monoclinic Ir2PtNiSi4 (Pm, monoclinic), ε_biax = -2% in the (100) plane | r²SCAN | longest Ir–neighbour distance in the first coordination sphere 2.878 Å | strain perpendicular to the (100) plane 1.470 %
orthorhombic IrAgCuIn (Pmmm, orthorhombic), ε_biax = -0.75% in the (001) plane | r²SCAN | longest Ir–neighbour distance in the first coordination sphere 2.867 Å | strain perpendicular to the (001) plane 0.834 %
IrGe (Pnma), +1% biaxial strain in the (001) plane | r²SCAN | longest Ir–neighbour distance in the first coordination sphere 3.171 Å | strain perpendicular to the (001) plane -1.087 %
orthorhombic IrCu3Al8 (C222, orthorhombic), ε_biax = -1.5% in the (010) plane | r²SCAN | longest Ir–neighbour distance in the first coordination sphere 2.571 Å | strain perpendicular to the (010) plane 1.145 %